Computed values

crystal & symmetry & system & functional & remark & formation enthalpy [eV] \\
\hline
Al$_{2}$Co$_{3}$Ir$_{2}$Ti & P-4m2 & neutral aluminum-on-cobalt antisite (8-fold site), relative to the pure elements, supercell of 32 atoms & DFT-r2SCAN & - & -1.72 \\
Ca2ZrPbO6 & R3 & neutral Pb interstitial, 40-atom cell, from the pure elements & DFT-PBEsol & - & 3.90 \\
Al$_{3}$Nb$_{12}$Sn & Pmmm & neutral niobium monovacancy (site 2 of 5), relative to the pure elements, supercell of 32 atoms & DFT-HSE06 & doubtful: it includes the strain energy of another functional's geometry & 2.31 \\
H₅KRb₄ & No. 166 & V_{H}⁰ (site 2 of 3), pure-element reservoirs, 40-atom supercell & mBEEF & doubtful: it includes the strain energy of another functional's geometry & 1.24 \\
NbTi₃Si₃Ge & Pm & neutral vacancy on the niobium sublattice (V_Nb), pure-element reservoirs, 32-atom supercell & SG4 & doubtful: it includes the strain energy of another functional's geometry & 1.69 \\
Cu$_{4}$NiPt$_{3}$ & Amm2 & neutral copper monovacancy (next to 7 Cu, 1 Ni and 4 Pt), relative to the pure elements, supercell of 32 atoms & MACE-MPA-0 (machine-learned potential) & - & 1.31 \\
MgPd$_{9}$Zr$_{2}$ & P4/mmm & neutral magnesium-on-palladium antisite (site 2 of 4), relative to the pure elements, supercell of 24 atoms & DFT-r2SCAN & - & 0.47 \\
Ga4Al3N7 & Cm & neutral Al-on-Ga antisite (site 4 of 4), 28-atom cell, from the pure elements & PBEsol+D3(BJ) & doubtful: it includes the strain energy of another functional's geometry & -1.69 \\